Within DFT (r2SCAN), tetragonal CeRu4B4 (#142) is found to have a lightness (L*) of 81, a color coordinate a* of 0.00, a b* of 2 and a CIE 1976 a,b chroma of 2.
tetragonal ScMnPd2 (#123) was studied in DFT (r2SCAN), where its lightness (L*) equals 73, its color coordinate a* equals 3, its b* equals 5 and its CIE 1976 a,b chroma equals 5.
monoclinic Ni3PdSi4 (#11) was studied in DFT (r2SCAN), where its lightness (L*) equals 76, its color coordinate a* equals -2, its b* equals 2 and its CIE 1976 a,b chroma equals 3.
Within DFT (r2SCAN), tetragonal Y2WC2 (#136) is found to have a lightness (L*) of 71, a color coordinate a* of 5, a b* of 6 and a CIE 1976 a,b chroma of 8.
Fe2MnGa (I4/mmm) was studied in DFT (r2SCAN), where its lightness (L*) equals 80, its color coordinate a* equals 3, its b* equals 2 and its CIE 1976 a,b chroma equals 3.
cubic Y6MgS8 (#225) was studied in DFT (r2SCAN), where its lightness (L*) equals 53, its color coordinate a* equals 27, its b* equals 49 and its CIE 1976 a,b chroma equals 56.
Within DFT (r2SCAN), TiVAl2 (I4/mmm) is found to have a lightness (L*) of 78, a color coordinate a* of 0.00, a b* of -1 and a CIE 1976 a,b chroma of 1.
CaYCu2 (P4/mmm) was studied in DFT (r2SCAN), where its lightness (L*) equals 72, its color coordinate a* equals 1, its b* equals 11 and its CIE 1976 a,b chroma equals 12.
Within DFT (r2SCAN), orthorhombic La3Au3Si2 (#63) is found to have a lightness (L*) of 76, a color coordinate a* of -2, a b* of 5 and a CIE 1976 a,b chroma of 6.
orthorhombic Ni2ZrGe (#63) was studied in DFT (r2SCAN), where its lightness (L*) equals 79, its color coordinate a* equals 0.00, its b* equals 4 and its CIE 1976 a,b chroma equals 4.
tetragonal ZrTe4 (#124) was studied in r2SCAN+rVV10, where its lightness (L*) equals 71, its color coordinate a* equals -2, its b* equals -3 and its CIE 1976 a,b chroma equals 4.
hexagonal ZrMn6Ge6 (#191) was studied in DFT (r2SCAN), where its lightness (L*) equals 76, its color coordinate a* equals 4, its b* equals 1 and its CIE 1976 a,b chroma equals 4.
Within DFT (r2SCAN), hexagonal ThMgHg (#189) is found to have a lightness (L*) of 85, a color coordinate a* of 1, a b* of 5 and a CIE 1976 a,b chroma of 6.
Within DFT (r2SCAN), tetragonal TiPt5Zn2 (#139) is found to have a lightness (L*) of 83, a color coordinate a* of 2, a b* of 2 and a CIE 1976 a,b chroma of 3.
rhombohedral Ba2Pd6GaSb (#166) was studied in DFT (r2SCAN), where its lightness (L*) equals 76, its color coordinate a* equals -1, its b* equals 1 and its CIE 1976 a,b chroma equals 1.
Within DFT (r2SCAN), monoclinic Mg2Au3Zn4 (#12) is found to have a lightness (L*) of 89, a color coordinate a* of -1, a b* of 2 and a CIE 1976 a,b chroma of 3.
Within DFT (r2SCAN), Y2NiPd (Pmn21) is found to have a lightness (L*) of 79, a color coordinate a* of -1, a b* of 3 and a CIE 1976 a,b chroma of 3.
Within DFT (r2SCAN), tetragonal Fe3Co (#139) is found to have a lightness (L*) of 79, a color coordinate a* of 0.00, a b* of 3 and a CIE 1976 a,b chroma of 3.
cubic BaPtP (#198) was studied in DFT (r2SCAN), where its lightness (L*) equals 70, its color coordinate a* equals -3, its b* equals 0.00 and its CIE 1976 a,b chroma equals 3.
tetragonal BaAg8As4 (#87) was studied in DFT (r2SCAN), where its lightness (L*) equals 71, its color coordinate a* equals -1, its b* equals -1 and its CIE 1976 a,b chroma equals 2.
MgNb2C (P63/mmc) was studied in DFT (r2SCAN), where its lightness (L*) equals 76, its color coordinate a* equals 1, its b* equals 10 and its CIE 1976 a,b chroma equals 10.
Within DFT (r2SCAN), orthorhombic VMo2Al (#40) is found to have a lightness (L*) of 81, a color coordinate a* of 0.00, a b* of -1 and a CIE 1976 a,b chroma of 1.
BaPdAuZn (R3m) was studied in DFT (r2SCAN), where its lightness (L*) equals 78, its color coordinate a* equals 1, its b* equals 10 and its CIE 1976 a,b chroma equals 10.
hexagonal La3MgBi5 (#193) was studied in r2SCAN+rVV10, where its lightness (L*) equals 76, its color coordinate a* equals 0.00, its b* equals 0.00 and its CIE 1976 a,b chroma equals 0.00.